DFT results

| Formula | Symmetry | Theory | Remark | net spin moment [μB/atom] |
|---|---|---|---|---|
| Ni6Ga3GeAs2 | Pmn21, No. 31 | r2SCAN | - | 0.0 |
| MoMnSb2 | P21/m, No. 11 | r2SCAN+rVV10 | - | 0.0 |
| Co2NiAs | Cmcm, No. 63 | r2SCAN | the magnetic order is undecided | 0.8 |
| Rb2HfTaTe6 | Fm-3m, No. 225 | r2SCAN+rVV10 | - | 0.0 |
| CuRh(SO4)2 | C2/m | r2SCAN | - | 0.0 |
| Fe11O16 | C2221, No. 20 | r2SCAN+U | - | 0.5 |
| Sr2N3H | I41md, No. 109 | r2SCAN | - | 0.0 |
| Nb3Te4 | P63/m | r2SCAN+rVV10 | - | 0.0 |
| GaHfN2 | Cm, No. 8 | r2SCAN | - | 0.0 |
| Cu4VO4 | P21/c, No. 14 | r2SCAN+U | the magnetic order is undecided | 0.1 |
| Fe2RuO6 | Pbcn | r2SCAN+U | - | 0.0 |
| Mg2V2(PO4)2(OH)F | P-1 | r2SCAN+U | - | 0.0 |
| Co3NiCu6 | R-3m, No. 166 | r2SCAN | the magnetic order is undecided | 0.6 |
| CuIn2GeO6 | P21/c | r2SCAN | - | 0.0 |
| Cr3Zn2N | P4132, No. 213 | PBEsol | - | 0.0 |
| Fe3Ga4Al3 | Im-3m, No. 229 | r2SCAN | - | 0.2 |
| Hf3TaRh | I4mm, No. 107 | r2SCAN | - | 0.0 |
| Co2NbTe6 | P-3m1 | r2SCAN+rVV10 | the magnetic order is undecided | 0.0 |
| LaYNiS5 | P21/c | r2SCAN+rVV10 | - | 0.0 |
| NiTi5P2S4 | Pmma, No. 51 | r2SCAN | the magnetic order is undecided | 0.1 |
| Co4Ni8Zn3Ga | P4/mmm, No. 123 | r2SCAN | - | 0.0 |
| Ca3MoO5 | P1 | r2SCAN | the magnetic order is undecided | 0.2 |
| Li2HfTeO6 | Pnn2, No. 34 | r2SCAN+rVV10 | - | 0.0 |
| Co3AsP | R3m, No. 160 | r2SCAN+rVV10 | - | 0.0 |
| CuCoO2 | Pca21, No. 29 | r2SCAN+U | - | 0.0 |
| SrNb2O5 | P21, No. 4 | r2SCAN | - | 0.0 |
| NbVS4 | Pmma, No. 51 | r2SCAN+rVV10 | - | 0.0 |
| Sb2F5 | C2/c, No. 15 | r2SCAN+rVV10 | - | 0.0 |
| BiRuTaO7 | Imma, No. 74 | r2SCAN+rVV10 | the magnetic order is undecided | 0.0 |
| Al2Sb3F15 | P31m | r2SCAN | - | 0.0 |
| Ti3Mn3N | Fd-3m, No. 227 | r2SCAN | - | 0.2 |
| CaNiN2 | Pccm | r2SCAN | - | 0.0 |